## monoclinic scandium oxide, Ru dopant on a Sc site (RuSc) (site 2 of 3), site fraction 1/12
HSE06 results
substitution energy: 8.00 eV